{"formula": "CaEuH2I2", "sg": "P4mm", "xc": "r2SCAN with spin–orbit coupling", "net spin magnetization [T]": 0.56}
{"formula": "La2NiAu", "sg": "P21/m", "xc": "r2SCAN meta-GGA", "lanthanum 5d density of states at the Fermi energy per eV per lanthanum atom": 0.98, "lanthanum 4f density of states at the Fermi energy per eV per lanthanum atom": 0.095, "nickel 3d density of states at the Fermi energy per eV per nickel atom": 0.24, "gold 5d density of states at the Fermi energy per eV per gold atom": 0.052}
{"formula": "Ir4La2GeSb3", "sg": "P-4m2, no. 115", "xc": "r2SCAN meta-GGA", "volume per atom [Å3/atom]": 21}
{"formula": "Mo12Hf3PbK10O48", "sg": "R-3, no. 148", "xc": "r2SCAN meta-GGA", "calculated VBM–CBM gap [eV]": 3.2}